Computed values

V_O + F near the interface of a-HfO2 on a-Al2O3, at a depth of 1.9 Å in amorphous HfO2 from interface 1; TASK (remark: one site in one model; a nearby site is lower; a lower state of another sort isn't counted; the same calculation in HSE06 missed its lab check); (+1/-1) charge transition level above the VBM of amorphous HfO2: 4.07 eV
V_O–N complex near the a-HfO2/a-SiO2 interface, model 2, at a depth of 1.0 Å in amorphous HfO2 from interface 1; TASK (remark: one site in one model; includes a wider rearrangement of the stack; an unsure charge correction; the same calculation in HSE06 missed its lab check); (+5/+4) charge transition level above the VBM of amorphous HfO2: 0.87 eV; (+4/+2) charge transition level above the VBM of amorphous HfO2: 1.41 eV; (+4/0) charge transition level above the VBM of amorphous HfO2: 1.32 eV